## Co5Pt (P2/m), (001) surface, 12.2 Å film
GGA-PBEsol results
E_surf: 2.70 J/m^2

## wolfram (W), (1 1 1) slab, 7.3 Å slab
GGA-PBE results
remark: doubtful: it includes the strain energy of another functional's geometry
E_surf: 3.80 J/m^2
expt.: W (Im-3m): mean surface energy = 2.8 J/m² (solid-vapor surface)

## AuAg3 (R-3m), (11-20) slab, 8.6 Å slab
GGA-PBEsol results
E_surf: 1.20 J/m^2

## TaRu2Al (P4/mmm), (110) surface, 4.4 Å film
PET-OMAD-S (machine-learned potential) results
E_surf: 2.46 J/m^2

## KO3Br (R3m), (11-20) slab, 12.1 Å slab
GGA-PBEsol results
remark: doubtful: it includes the strain energy of another functional's geometry
E_surf: 0.21 J/m^2

## B2 FeCo (Pm-3m), (110) surface, 7.9 Å film
MEAM (force field) results
E_surf: 2.46 J/m^2

## rocksalt caesium chloride (Fm-3m), (0 0 1) slab, 10.3 Å slab
PET-OMAD-S (machine-learned potential) results
E_surf: 0.08 J/m^2

## TaW (Cmmm), (0 1 0) slab, 9.3 Å slab
GGA-PBE results
E_surf: 2.70 J/m^2

## Ni2TlS2 (I4/mmm), (1 0 1) slab, 7.1 Å slab
GGA-PBEsol results
E_surf: 0.49 J/m^2

## α-copper indium selenide, (1 1 0) slab, 6.1 Å slab
PBE+D3(BJ) results
remark: doubtful: it includes the strain energy of another functional's geometry
E_surf: 0.55 J/m^2

## RuFe2Ni (P4/mmm), (110) surface, 6.3 Å film
r2SCAN meta-GGA results
remark: doubtful: it includes the strain energy of another functional's geometry
E_surf: 2.22 J/m^2

## AlN (F-43m), (110) surface, 4.7 Å film
PBEsol+D3 results
remark: doubtful: it includes the strain energy of another functional's geometry
E_surf: 2.91 J/m^2

## bismuth orthotantalate (BiTaO4) (I41/amd), (1 1 0) slab, 7.9 Å slab
GGA-PBEsol results
E_surf: 0.64 J/m^2

## KAg3Se2 (C2/m), (1 0 0) slab, 7.5 Å slab
GGA-PBE results
E_surf: 0.34 J/m^2

## rocksalt scandium monoantimonide, (0 0 1) slab, 8.8 Å slab
PET-OMat-S (machine-learned potential) results
E_surf: 0.52 J/m^2

## yttrium hypocarbide electride, (11-20) slab, 8.9 Å slab
DFT-LDA results
remark: doubtful: it includes the strain energy of another functional's geometry
E_surf: 1.44 J/m^2